{"compound": "near-interfacial V_O defect with one H atom added, a-SiO2 on a-InGaZnO4", "system": "0.8 Å from interface 1 on the amorphous InGaZnO4 side", "method": "HISS", "remark": "one site in one model; shallow levels aren't counted; the passivant doesn't stay bonded at the defect; includes a wider rearrangement of the stack", "stable charge state q at E_F = E_V (amorphous InGaZnO4) [e]": 3, "stable charge state with the Fermi level at the conduction band minimum of a-InGaZnO4 [e]": 1}